Simulation summary

According to HSE06, the (001) surface of Zr3NbN3 (space group Cmcm) (11.5 Å film) has an electron work function of 2.9 eV. At the HSE06 level, Ti2W (space group P-3m1, trigonal) shows an average DOS within approximately ±0.4 eV of the Fermi level of 1.043 states/eV per atom. At the HSE06+D3 level, an isolated sheet of YFBr2 (space group Immm, orthorhombic) (3 layers) shows a cleavage energy E_cl of 0.1 J/m^2. At the r2SCAN level, Pd3Cu2 (space group P4/mmm) shows an a of 2.746 angstrom, a unit-cell parameter c of 18.04 angstrom, a density of 10.90 g/cm³, an average nearest-neighbor distance of 2.628 angstrom and a minimum nearest-neighbour distance of 2.613 angstrom. At the HSE06 level, neutral V_Sn in Pb2SnBr6 (space group R-3m, rhombohedral) (36-atom cell) shows a calculated maximum gap around the Fermi energy of 1.953 eV and a calculated energy gap between occupied and unoccupied states of 1.953 eV. According to PET-OMAD-S (machine-learned potential), SrPd4Si2 (space group P4_2/mnm, tetragonal) has a volume of 17 A^3/atom. According to PBEsol, a (0001) film of Pt2In3 (about 11 Å thick, with Zn for the outermost In) has an average nearest-neighbor distance of 2.652 angstrom, a geometric thickness (center to center of the outermost atoms) of 8.785 angstrom and a nearest-neighbour separation between a substitutional atom and the host film of 2.588 angstrom. At the PET-OMat-S (machine-learned potential) level, the (110) face of CsBeCl3 (space group C2/m, monoclinic) (20.9 Å film) shows a surface energy σ of 0.1 J/m^2.